Calculated properties

Within r2SCAN, Y2AsSe (R-3m) is found to have an yttrium 4d occupation number per atom of 2.0, an arsenic 4s occupation number per atom of 1.5, a DOS-weighted average of E − EF over occupied As 4s states of -11.53 eV, an arsenic 4p occupation number per atom of 4.0, a DOS-weighted average of E − EF over occupied As 4p states of -3.39 eV and a selenium 4p occupation number per atom of 4.7.